{"compound": "C10H10AuN2Te8", "space_group": "P-1", "method": "r2SCAN+D3(BJ)", "cell volume per atom [Å³ per atom]": 18}
{"compound": "In4GaN4As", "space_group": "I-4m2", "method": "MS0", "cell volume per atom [Å³ per atom]": 17}
{"compound": "Hf4Ga2GeC", "space_group": "P-3m1", "method": "LAK", "remark": "doubtful: it includes the strain energy of another functional's geometry", "formation enthalpy [eV atom⁻¹]": -0.5}
{"compound": "BaZn2O3", "space_group": "Immm", "method": "vdW-DF-cx", "remark": "without LO-TO splitting", "maximum zone-center phonon frequency (no LO-TO splitting) [cm⁻¹]": 541}
{"compound": "OsSe4", "space_group": "C2/m", "method": "PBEsol", "formation enthalpy [eV atom⁻¹]": -0.1}
{"compound": "Ca3SnF2", "space_group": "Cmcm", "system": "at 1 GPa", "method": "r2SCAN", "median of the optical transition energies [eV]": 2.611}
{"compound": "Fe3Mo", "space_group": "Pm-3n", "method": "PBEsol+SOC", "remark": "doubtful", "calculated band gap [eV]": 0.0}
{"compound": "Ti4ZrFe5", "space_group": "P4/mmm", "method": "MACE-MPA-0 (machine-learned potential)", "min. optical phonon freq. at Γ (imag. as negative) [cm⁻¹]": 63.69}